First-principles data

4H-SiC, phosphorus–hydrogen complex (P_Si–H_i), hexagonal Si site, spin moment 1 μB in charge state +1 and 0 μB in charge state 0, metastable in charge state +1 by HISS (remark: one charge is never the lowest (negative U); such values missed their lab check) → vertical emission energy if radiative (electron capture at charge +1) 1.81 eV, vertical photoionization energy (electron release from charge 0) 3.65 eV, vertical photoionization energy (hole release from charge +1) 1.87 eV
wurtzite GaN [P63mc], interstitial Rh, net spin 0 μB at charge +3 and 1 μB at charge +2 by r²SCAN (remark: such energies were too low in their lab check) → vertical emission energy if radiative (electron capture at charge +3) 1.10 eV, vertical photoionization energy (hole release from charge +3) 1.26 eV
beta-Si3N4 [P63/m], Ge on Si's site next to a vacancy of N, on the N site with 3 Si neighbours at a mean 1.73 Å, net spin 1 μB at charge 0 and 0 μB at charge -1, in a metastable form at charge -1 by HSE (remark: such energies were too low in their lab check) → vertical emission energy if radiative (electron capture at charge 0) 1.71 eV, vertical photoionization energy (electron release from charge -1) 3.84 eV, vertical emission energy if radiative (hole capture at charge -1) 1.92 eV, vertical photoionization energy (hole release from charge 0) 4.05 eV
monoclinic HfO2 [No. 14], carbon interstitial defect, μ_tot(q = +3) = 1 μB, μ_tot(q = +2) = 0 μB, q = +2 in a metastable atomic configuration by HISS (remark: one charge is never the lowest (negative U); the host also self-traps holes; such values missed their lab check) → vertical emission energy if radiative (hole capture at charge +2) 0.96 eV, vertical photoionization energy (hole release from charge +3) 5.01 eV
β-Ga2O3, native gallium interstitial, M_tot = 1 μ_B at q = +2, M_tot = 0 μ_B at q = +1 by r²SCAN (remark: one charge is never the lowest (negative U); the host also self-traps holes; such energies were too low in their lab check) → vertical emission energy if radiative (hole capture at charge +1) 1.52 eV
alpha-quartz SiO2 [No. 154], osmium replacing silicon, μ_tot(q = -1) = 3 μB, μ_tot(q = -2) = 2 μB, q = -1 in a metastable atomic configuration by r²SCAN (remark: such energies were too low in their lab check) → vertical emission energy if radiative (electron capture at charge -1) 0.59 eV, vertical photoionization energy (electron release from charge -2) 3.13 eV, vertical emission energy if radiative (hole capture at charge -2) 3.48 eV, vertical photoionization energy (hole release from charge -1) 6.02 eV
Si, substitutional palladium impurity, M_tot = 0 μ_B at q = 0, M_tot = 1 μ_B at q = -1 by HISS (remark: the spin is unsure; such values missed their lab check) → vertical emission energy if radiative (electron capture at charge 0) 0.21 eV, vertical photoionization energy (electron release from charge -1) 0.55 eV, vertical emission energy if radiative (hole capture at charge -1) 0.87 eV, vertical photoionization energy (hole release from charge 0) 1.21 eV
wurtzite AlN [P63mc], N on Al's site, net spin 2 μB at charge -2 and 1 μB at charge -3, in a metastable form at charge -3 by DD-r²SCAN (remark: such values missed their lab check) → vertical emission energy if radiative (electron capture at charge -2) 0.29 eV, vertical photoionization energy (electron release from charge -3) 3.35 eV, vertical emission energy if radiative (hole capture at charge -3) 3.30 eV, vertical photoionization energy (hole release from charge -2) 6.36 eV
InGaZnO4 [P2/m], Sn on Ga's site next to a vacancy of O, with its cations ordered, on the O site with 2 Ga + 2 Zn neighbours at a mean 1.99 Å, net spin 1 μB at charge +2 and 0 μB at charge +1 by HSE (remark: one charge is never the lowest (negative U); the pair isn't bound at some charges; such energies were too low in their lab check) → vertical emission energy if radiative (electron capture at charge +2) 0.96 eV, vertical photoionization energy (electron release from charge +1) 3.00 eV, vertical photoionization energy (hole release from charge +2) 2.06 eV
Ge, antimony-vacancy complex (Sb_Ge–V_Ge), M_tot = 2 μ_B at q = -1, M_tot = 1 μ_B at q = -2 by DD-r²SCAN (remark: the spin is unsure; depends on the cell's size; such values missed their lab check) → vertical emission energy if radiative (electron capture at charge -1) 0.30 eV, vertical photoionization energy (electron release from charge -2) 0.40 eV, vertical emission energy if radiative (hole capture at charge -2) 0.31 eV, vertical photoionization energy (hole release from charge -1) 0.40 eV
monoclinic ZrO2 [P21/c], Re on Zr's site, net spin 2 μB at charge +1 and 3 μB at charge 0 by HISS (remark: a lower electronic state was found; such values missed their lab check) → vertical emission energy if radiative (electron capture at charge +1) 0.99 eV, vertical photoionization energy (electron release from charge 0) 4.29 eV
Ga1 P1, tungsten replacing gallium, M_tot = 1 μ_B at q = 0, M_tot = 0 μ_B at q = -1 by HISS (remark: such values missed their lab check) → vertical emission energy if radiative (electron capture at charge 0) 0.61 eV, vertical photoionization energy (electron release from charge -1) 0.79 eV, vertical emission energy if radiative (hole capture at charge -1) 1.75 eV, vertical photoionization energy (hole release from charge 0) 1.93 eV